Computed values

Ca₂Pt₃Zn (space group R3̄m, rhombohedral), Hᵢ (q = 0), simulation box of 24 atoms by r2SCAN → largest shift of a host atom 0.132 Å
Ba2MgAg2 (space group P4/mbm), neutral Ag vacancy, 30-atom cell by r2SCAN → density of states within about 0.4 eV of the Fermi level 0.739 states/eV per atom
Pt₇V(100) slab (space group I4/mmm, tetragonal), 5.8 Å thick film by LDA → density of states within about 0.2 eV of the Fermi level 1.259 states/eV per atom, spin polarisation near the Fermi level 18.92 %, largest spin moment on one atom 1.315 μB
HfPdSb (space group Pnma, orthorhombic) by HSE06 → density of states within about 0.4 eV of the Fermi level 0.316 states/eV per atom